Calculated properties

compound & space group & system & functional & result \\
\hline
ZrSSe & P2/m, monoclinic & 2D sheet, 3 layers & vdW-DF3-opt2 & ionization energy 6.04 eV \\
perovskite YVO$_3$ & Pnma, orthorhombic & - & r²SCAN & formation energy -3.31 eV per atom \\
TiRh$_3$In$_2$ & P4/mmm, tetragonal & - & WC & density of states within about 0.4 eV of the Fermi level 0.573 states/eV per atom \\
ReSeTe & - & neutral Se-site vacancy (site 1 of 2) in a sheet, 36-atom cell & PBEsol & calculated widest gap near the Fermi level 0.366 eV; calculated gap between filled and empty levels 0.366 eV \\